Simulation summary

formula, symmetry, system, method, remark, result
the gas-phase dissociative electron attachment e⁻ + SnH3(CF3) → SnH3 + CF3⁻, -, -, ωB97M-V//ωB97X-D3(BJ), not checked against measurements, thermochemical onset at 0 K 1.06 eV
"HBr-treated ZnO(10-10) (wurtzite, bare before treatment, 4.5 molecules adsorbed per nm²)", -, 1.34 nm² supercell, r2SCAN+rVV10, -, HOMO level of the slab's upper half relative to vacuum -7.30 eV; local LUMO energy in the slab's upper half (vacuum level as zero) -5.61 eV
cubic boron arsenide, "F-43m, no. 216", "Sb substituting for B (Sb_B), charge 0, atom: Sb with 4 As at 2.51 to 2.66 Å, part of the defect", PBEsol ΔSCF on r2SCAN geometries, "such values missed their lab check, which had only other elements", Sb 3d core-level shift with respect to Sb_B in the +2 charge state -1.76 eV
a-InGaZnO4, -, "O atom (bonded to 1 In and 2 Ga; 3.02 Å from the defect) at interstitial H (charge +1; as a hydroxyl; nearest metals Ga at 2.4 Å, Zn at 2.5 Å, In at 2.7 Å, Ga at 2.8 Å and In at 3.1 Å)", r²SCAN, "not checked against measurements; a learned potential made the glass; without the cell's charged background, about 0.2 eV higher per unit of positive charge; with the core hole its sign may differ", initial-state O 1s binding energy relative to the average for oxygen in the defect-free film 0.15 eV; defect-induced initial-state shift in the O 1s binding energy of the same atom 0.12 eV
"detachment of CH3NC(CH3)NCH2 from the Ru adatom of Ru(CH3NC(CH3)NCH2)* on Ru(10-15), with CH3NC(CH3)NCH2 remaining on the surface", -, -, harmonic transition-state theory on RPBE//rev-vdW-DF2, "the barrier may be too low, as DFT didn't follow the whole path", decadic logarithm of the forward rate coefficient in s⁻¹ at 200 °C 1.2; decadic logarithm of the forward rate coefficient in s⁻¹ at 300 °C 3.2; decadic logarithm of the forward rate coefficient in s⁻¹ at 400 °C 4.6; log10 of the backward rate constant in site⁻¹ s⁻¹ at 300 °C and unit coverages 4.2
the aqueous cleavage of the Si-H bond of Si(OH)3-H by water, -, "3 further explicit waters, in pure water, associative path", ωB97M-V/SMD//B3LYP-D4, this method missed its lab check, gas-phase electronic contribution to ΔG‡ at 25 °C 43.2 kJ/mol; continuum solvation component of the Gibbs free energy barrier at 25 °C 14.8 kJ/mol; contribution of the zero-point energy change to the free energy of activation at 25 °C 3.1 kJ/mol; finite-temperature enthalpy correction to the Gibbs free energy barrier (without ZPVE) at 25 °C -4.3 kJ/mol; −TΔS‡ at 25 °C 49.1 kJ/mol
V_O in a-In-Ga-Zn-O (In:Ga:Zn = 5:1:3), -, -, HSE06 (relaxed in HSE06), "a learned potential made the glass; not checked against measurements; the RPA puts such levels lower in energy; leaves out sites that trap nothing; some of its traps are shallow in r2SCAN, and may ionise in a larger cell", standard deviation among sites of the thermodynamic charge transition level (+2/0) 0.21 eV
4H-silicon carbide, -, "vacancy-H pair (V_C–H_i), 4H polytype, charge -1, on the C site with 4 Si at 1.89 Å, atom: Si with 1 H at 1.64 Å and 3 C at 1.90 to 1.92 Å, 1.6 Å from the defect", r²SCAN, the vacancy's electrons may be shared out unevenly, QTAIM atomic charge of Si in the ground state 2.12 e; change in Si Bader charge relative to the perfect crystal -0.61 e